First-principles data

Mg6O8Ti (#63) by r2SCAN → B0 152 GPa
I5SnY (#12) by r2SCAN → B0 7 GPa
Al2Hf2O7 (#227) by PBEsol → B0 244 GPa
Cu5NaS3 (#182) by r2SCAN → B0 51 GPa